Simulation summary

KNa2ZnH5 in Immm, -1% biaxial strain in the (001) plane by PBEsol+D3 → energy relative to the unstrained structure 0.955 meV per atom, avg. in-plane stress (+ = tension) -0.767 GPa
Ta4Nb3W in P4/mmm by PBEsol → volume per atom 17.3 Å³ per atom
aluminum niobate (AlNbO4) in F-43m, at 8 GPa by HSE06+BSE (remark: doubtful: the reference from which the result counts may be unsound) → lowest direct exciton binding energy 2.675 eV
Cu6SnTeSe4S4 in Imm2 by optB88-vdW → volume per atom 21.6 Å³ per atom
Mg3Pt2Cu in Cmmm by r2SCAN → formation energy per atom -0.63 eV/atom
In7Pb2 in P-31m by HSE06 → volume per atom 27.8 Å³ per atom
Al3P2As in Imm2, at 3 GPa by DD-r2SCANH → calculated direct band gap 2.444 eV
SrLaPSe in R3m, +1.6% biaxial strain in the (0001) plane, other dimensions held by PET-MAD-S 1.6 (machine-learned potential) → energy relative to the unstrained structure 5.781 meV per atom, avg. in-plane stress (+ = tension) 1.900 GPa
LiCoNiGe in F-43m by PBEsol → electronic DOS in a window of about ±0.4 eV centered on the Fermi energy 0.539 states/eV per atom, maximum zone-centre vibrational frequency of the computational cell 492.9 cm^-1, mixing energy relative to LiCo2Ge and LiNi2Ge in the Fm-3m structure -3.023 meV per atom
RuCu in P4mm by HSE06 → calculated band-gap energy 0.00 eV
full-Heusler HfRh2Al by PBEsol → formation energy per atom -1.02 eV/atom
AlB2N3 in Imm2, -1% biaxial strain in the (010) plane by PBEsol → volume per atom 7.1 Å³ per atom